Computed values

[r²SCAN+rVV10] ordered In0.5Ga0.5S [Cmc2_1]: shear modulus μ = 19 GPa, Young's modulus = 49 GPa
[r²SCAN] HfSb [P213]: shear modulus μ = 61 GPa, Young's modulus = 155 GPa
[r²SCAN] CsTlZnB2O5 [P2_1/c]: shear modulus μ = 8 GPa, Young's modulus = 22 GPa
[r²SCAN] BaPbScTaO6 [R3m]: shear modulus μ = 78 GPa, Young's modulus = 198 GPa